When the (001) surface of Ir4CuB3 in Pmmm is calculated with RPBE (remark: on the Ir side of (001), nearest to Ir), the DFT-RPBE H₂ dissociation barrier starting from the gas-phase molecule is 0.15 eV, the ETS for H₂ dissociation in RPBE is 0.15 eV and the DFT-RPBE energy of side-by-side H₂ dissociation products is -1.04 eV.
We ran r2SCAN+rVV10, harmonic on monoclinic Se7 Sn5 in No. 12 and found that its frequency of the lowest-lying optic mode at the Brillouin-zone centre (r²SCAN, imaginary taken as negative) is 29 cm-1, its r2SCAN wavenumber of the highest optical mode at Γ excluding the non-analytical term is 194 cm-1, its lowest phonon frequency at cell-doubling wave vectors from r2SCAN (negative values denote imaginary modes) is 17 cm-1, its frequency of the leading phonon instability in r²SCAN (negative, 0 if no mode is unstable) is 0 cm-1, its upper limit of the r2SCAN phonon spectrum is 203 cm-1 and its mean phonon wavenumber at the r²SCAN level is 112 cm-1.
We ran DFT (PBEsol) on the (130) surface of TaBe in Cmcm and found that its E_surf is 3.0 J/m².
When tetragonal Cu1 Ga3 P2 Se2 in No. 115 (gap: HSE06, wavelength: 589, thickness: 500) is calculated with an independent-particle absorption spectrum (r2SCAN, shifted to HSE06's gap), the computed optical absorption edge minus bandgap is 0.08 eV, the RI at 589 nm is 3.27 and the birefringence value (Δn) at λ = 589 nm is 0.144.